DFT results

[rev-vdW-DF2] HfTa2Nb2, film, in (0001) orientation,, around 10 Å in thickness, indices relative to the ordered structure's axes, outermost Ta exchanged for Ti: work function Φ = 3.82 eV
[r2SCAN+SOC] Sr2Au3Ag (space group Cm), (010) surface, 4.7 Å film (remark: doubtful): work function Φ = 3.91 eV
[r2SCAN] Sc3Ru2Ir(110) slab (space group No. 123), t_film = 4.5 Å: work function Φ = 3.09 eV
[HSE06] SrRuZnP(101) slab (space group No. 129), t_film = 11.1 Å: work function Φ = 3.57 eV
[rev-vdW-DF2] TaCo2Te3 (space group No. 11), 2D form, 2L: work function Φ = 4.69 eV
[r2SCAN] Y5Te (space group P4/mmm), (110) surface, 13.4 Å film: work function Φ = 2.93 eV
[SCAN+rVV10] ZrTiCoPd, film, in (110) orientation,, around 8 Å in thickness, indices relative to the ordered structure's axes, outermost Co exchanged for Ir: work function Φ = 4.17 eV
[SG4] Pd8CuIn2, film, in (100) orientation,, around 13 Å in thickness, indices relative to the ordered structure's axes, outermost In exchanged for Ga: work function Φ = 4.64 eV
[HSE06] FeCo5(101) slab (space group No. 123), t_film = 14.3 Å (remark: doubtful: the run may have ended in a false, metastable or unconverged electronic or spin state): work function Φ = 4.21 eV
[MS-B86bl] VRu3, film, in (111) orientation,, thickness ~9 Å, Zn replacing the outermost Ru atoms: work function Φ = 4.68 eV
[LDA] PtAg3 (space group C2/m), (010) surface, 7.1 Å film: work function Φ = 4.70 eV
[PBEsol] Nb3Ru(110) slab (space group No. 63), t_film = 10.4 Å: work function Φ = 3.74 eV
[r2SCAN+D4] CaZnGa3(100) slab (space group No. 119), t_film = 6.2 Å: work function Φ = 4.03 eV
[r2SCAN+D3(BJ)] nickel selenide (space group No. 166), 2D form, 4L: work function Φ = 4.85 eV
[r2SCAN+rVV10] Ta6Ni7 (space group R-3m), (10-11) surface, 12.3 Å film: work function Φ = 4.40 eV
[PBEsol] Hf4CuZn3 (space group P4/mmm), (110) surface, 11.4 Å film: work function Φ = 4.29 eV
[r2SCAN] HfZrTa2Si2, film, in (100) orientation,, approximately 8 Å thick: work function Φ = 4.16 eV
[LDA] ScPdP(001) slab (space group No. 62), t_film = 14.9 Å: work function Φ = 2.96 eV
[LDA] Bi2S2Se, I-for-Se substitution in a sheet, 1 out of 7: work function Φ = 5.07 eV
[optB88-vdW] ZrAuZn2 (space group Fm-3m), (110) surface, 4.5 Å film: work function Φ = 4.29 eV
[BLYP] BaPdSbO6(11-20) slab (space group No. 149), t_film = 7.9 Å: work function Φ = 6.37 eV
[HSEsol] Mg4Sn3 (space group Immm), (100) surface, 4.9 Å film: work function Φ = 3.96 eV
[PBEsol] Hf2ZrRhAu2Al3(010) slab (space group No. 38), t_film = 17.4 Å: work function Φ = 3.79 eV
[HSE06] V3C2(0001) slab (space group No. 167), t_film = 4.6 Å: work function Φ = 5.39 eV
[r2SCAN+rVV10] TiPtGe2(010) slab (space group No. 26), t_film = 12.9 Å: work function Φ = 4.89 eV
[PBEsol] BaY3Ru (space group P63/mmc), (10-10) surface, 6.7 Å film: work function Φ = 2.71 eV
[PBEsol] Zr2InN (space group Cmcm), (001) surface, 4.6 Å film: work function Φ = 3.47 eV
[LDA] ZrCuSi2(100) slab (space group No. 129), t_film = 5.5 Å: work function Φ = 4.46 eV
[r2SCAN] TaNbCo(110) slab (space group No. 69), t_film = 4.3 Å: work function Φ = 4.10 eV
[HSE06] Ti2Ta4Nb (space group P-1), (010) surface, 12.2 Å film: work function Φ = 4.00 eV
[HSE06] Ni2AgAl3(11-20) slab (space group No. 156), t_film = 4.2 Å: work function Φ = 4.41 eV
[HSE06] titanium monosilicide(010) slab (space group No. 63), t_film = 14.0 Å: work function Φ = 3.46 eV